First-principles data

Task: estimate the PBEsol result for ZrLi in Pm-3m (on the lattice of ZrRu).
Answer: mean nearest-neighbour distance 2.799 angstrom and mean distance between the lithium site and the 8 closest atoms 2.799 angstrom

Task: estimate the PBEsol result for PbAg₂S₂ in P-3m1 (on the lattice of BaAg2S2).
Answer: mean nearest-neighbour distance 2.745 angstrom and mean distance between the lead site and the 6 closest atoms 3.041 angstrom

Q: What does PBEsol give for TiAgAl in I4mm (on the lattice of TiCuAl)?
A: The mean nearest-neighbour distance is 2.610 angstrom and the mean distance between the silver site and the 12 closest atoms is 2.733 angstrom.

Task: estimate the PBEsol result for In₂S₃ (indium(III) sulfide) in Cc.
Answer: mean nearest-neighbour distance 2.457 angstrom, lattice parameter a 11.96 angstrom, b 6.936 angstrom, cell length c 7.344 angstrom, conventional unit cell angle β 123.5 ° and mean distance between the indium site and the 4 closest atoms 2.514 angstrom

Task: estimate the PBEsol result for LaIn2 in P63/mmc (on the lattice of SrIn2).
Answer: mean nearest-neighbour distance 3.080 angstrom and mean distance between the lanthanum site and the 14 closest atoms 3.570 angstrom

Q: What does PBEsol give for KAuF₄ (potassium tetrafluoroaurate) in I4/mcm (on the lattice of KBrF4)?
A: The mean nearest-neighbour distance is 2.067 angstrom and the mean distance between the gold site and the 4 closest atoms is 1.935 angstrom.

Q: What does r2SCAN give for B₂NP in P-4m2 (+1% uniaxial strain along [001], other dimensions held)?
A: The mean nearest-neighbour distance is 1.743 angstrom, the minimum first-shell distance around N is 1.693 angstrom and the longest N bond length in the first coordination shell is 1.693 angstrom.

Task: estimate the PBEsol result for InAl₂As₃ in P3m1 (on the lattice of GaAl2As3).
Answer: mean nearest-neighbour distance 2.424 angstrom and mean distance between the indium site and the 4 closest atoms 2.533 angstrom

Q: What does PBEsol give for NbWC in Pmn2₁ (on the lattice of VWC)?
A: The mean nearest-neighbour distance is 2.054 angstrom and the mean distance between the niobium site and the 3 closest atoms is 2.079 angstrom.

Q: What does PBEsol give for TiRu in Pm-3m (on the lattice of VRu)?
A: The mean nearest-neighbour distance is 2.573 angstrom and the mean distance between the titanium site and the 8 closest atoms is 2.573 angstrom.

Q: What does PBEsol give for LiTiO₂ in I4₁/amd (on the lattice of LiInO2)?
A: The mean nearest-neighbour distance is 2.124 angstrom and the mean distance between the titanium site and the 6 closest atoms is 2.155 angstrom.

Q: What does PBEsol give for ordered GaSb₀.₅P₁.₅ in I-4m2 (on the lattice of Ga2AlP3)?
A: The mean nearest-neighbour distance is 2.319 angstrom and the mean distance between the antimony site and the 4 closest atoms is 2.557 angstrom.

Q: What does r2SCAN give for tetragonal CsO2 in I4/mmm (+3% biaxial strain in the (110) plane, other dimensions held)?
A: The mean nearest-neighbour distance is 1.909 angstrom, the minimum first-shell distance around O is 1.331 angstrom and the longest O bond length in the first coordination shell is 1.331 angstrom.

Q: What does PBEsol give for RbLuSe₂ in R-3m (on the lattice of RbLuS2)?
A: The mean nearest-neighbour distance is 2.854 angstrom and the mean distance between the selenium site and the 3 closest atoms is 2.741 angstrom.

Task: estimate the PBEsol result for ZnF₂ (zinc fluoride) in P4₂/mnm (on the lattice of MgF2).
Answer: mean nearest-neighbour distance 1.973 angstrom and mean distance between the zinc site and the 6 closest atoms 1.994 angstrom

Task: estimate the PBEsol result for HfRuPdSi₂ in I-4m2 (on the lattice of HfRuNiSi2).
Answer: mean nearest-neighbour distance 2.398 angstrom and mean distance between the palladium site and the 4 closest atoms 2.326 angstrom

Q: What does PBEsol give for zinc-blende SiGe in F-43m (+1% biaxial strain in the (001) plane, other dimensions held)?
A: The mean nearest-neighbour distance is 2.414 angstrom, the minimum first-shell distance around Ge is 2.414 angstrom and the longest Ge bond length in the first coordination shell is 2.414 angstrom.

Task: estimate the PBEsol result for ordered AlP₀.₅Sb₀.₅ in P-4m2 (+2.4% uniaxial strain along [110], other dimensions held).
Answer: mean nearest-neighbour distance 2.494 angstrom, minimum first-shell distance around P 2.446 angstrom and longest P bond length in the first coordination shell 2.446 angstrom

Q: What does PBEsol give for VTiC in R3m (on the lattice of ZrTiC)?
A: The mean nearest-neighbour distance is 2.106 angstrom and the mean distance between the vanadium site and the 3 closest atoms is 2.078 angstrom.

Q: What does PBEsol give for ordered Nb₀.₅Ta₀.₅C in R-3m (on the lattice of ZrTaC2)?
A: The mean nearest-neighbour distance is 2.268 angstrom and the mean distance between the niobium site and the 6 closest atoms is 2.287 angstrom.

Task: estimate the PBEsol result for hcp titanium (+3% biaxial strain in the (0001) plane, other dimensions held).
Answer: mean nearest-neighbour distance 2.871 angstrom, minimum first-shell distance around Ti 2.871 angstrom and longest Ti bond length in the first coordination shell 2.988 angstrom

Task: estimate the PBEsol result for AgTi₃ in I4/mmm (on the lattice of AgAl3).
Answer: mean nearest-neighbour distance 2.854 angstrom and mean distance between the titanium site and the 12 closest atoms 2.854 angstrom

Q: What does PBEsol give for zinc blende cadmium telluride (+1.5% biaxial strain in the (001) plane, other dimensions held)?
A: The mean nearest-neighbour distance is 2.843 angstrom, the minimum first-shell distance around Te is 2.843 angstrom and the longest Te bond length in the first coordination shell is 2.843 angstrom.

Q: What does PBEsol give for A15 trivanadium silicide in Pm-3n (on the lattice of V3Co)?
A: The mean nearest-neighbour distance is 2.363 angstrom and the mean distance between the silicon site and the 12 closest atoms is 2.566 angstrom.